DFT results

Al4P3As (Cm)
functional: GFN1-xTB (tight binding)
incompressibility: 70 GPa